Simulation summary

Compound, Symmetry, System, Functional, Remark, Maximum zone-center phonon frequency (no LO-TO splitting) [cm^-1], expt.
Ru3Rh, Pm-3m, -, DFT (r2SCAN), without LO-TO splitting, 173, -
PdCuP, P-62m, -, PET-OMat-S (machine-learned potential), without LO-TO splitting, 300, -
FeSe, -, "sheet, +1.6% biaxial strain in its plane", DFT-PBEsol, doubtful; without LO-TO splitting, 337, -
FeSi-type CoGe, -, at 10 GPa, DFT (LDA), without LO-TO splitting, 323, -
ordered Sc₀.₅In₀.₅N, Pmn2₁, +2.4% uniaxial strain along [001], DFT (r2SCAN), without LO-TO splitting, 626, -
TaSi₅C₆, P3m1, -, PET-OMAD-S (machine-learned potential), without LO-TO splitting, 860, -
GaBP2, P3m1, +2% biaxial strain in the (0001) plane, SCAN, without LO-TO splitting, 694, -
TlNaTiF₆, F4̄3m, -, PET-MAD-S 1.6 (machine-learned potential), without LO-TO splitting, 588, -
rutile-type CoF₂, -, -, DFT-PBE, not the ground state; without LO-TO splitting, 450, -
SnGe₆Pb, Pm, -, MACE-MPA-0 (machine-learned potential), without LO-TO splitting, 238, -
PbCaHf₂O₆, P4/mmm, -, DFT (LDA), without LO-TO splitting, 833, -
fluorite-type PtAl2, Fm-3m, -, DFT (r2SCAN), without LO-TO splitting, 295, -
Al₃PAs₂, Imm2, -, GFN1-xTB (tight binding), without LO-TO splitting, 403, -
NbO₂, Fm3̄m, at 6 GPa, MACE-MPA-0 (machine-learned potential), without LO-TO splitting, 436, -
SnGeSi₄, Imm2, -0.75% biaxial strain in the (001) plane, PET-OMat-S (machine-learned potential), without LO-TO splitting, 456, -
HfTiN2, P4/mmm, -0.8% uniaxial strain along [110], DFT (r2SCAN), without LO-TO splitting, 589, -
W4N3, I4/mmm, -, SevenNet-0 (machine-learned potential), without LO-TO splitting, 455, -
SrCaPI, Pmm2, at 1.5 GPa, DFT-PBEsol, without LO-TO splitting, 318, -
rock-salt PbSe, -, +0.8% biaxial strain in the (001) plane, DFT (r2SCAN), without LO-TO splitting, 33, "unstrained PbSe (rock-salt, Fm-3m): zone-centre TO phonon = 5.5 meV"
Hf₂ZrSn₃N₈, P1, -, MACE-MPA-0 (machine-learned potential), without LO-TO splitting, 697, -
wurtzite BeO, P6₃mc, -, DFT-PBE, without LO-TO splitting, 860, "highest zone-centre phonon = 1097 cm⁻¹ (bromellite, Raman)"
Sc2InN3, P4/mmm, "+4.5% uniaxial strain along [001], other dimensions held", DFT (r2SCAN), without LO-TO splitting, 572, -
AgCuBr₂, P3m1, -, DFT (r2SCAN), without LO-TO splitting, 169, -
Ba₄ScNbSe₈, C2/m, -, PET-MAD-S 1.6 (machine-learned potential), without LO-TO splitting, 290, -